DFT results

Q: What does DFT (PBEsol) give for Ba1 Hf1 Na2 S1 Se3 (space group No. 8)?
A: The mean first-shell distance at the Na site is 3.013 Å.